First-principles data

Task: estimate the PBEsol result for a (110)-oriented ordered LaSe₀.₈S₀.₂ surface (I4/mmm) (d_slab = 9.0 Å).
Answer: workfunction 2.38 eV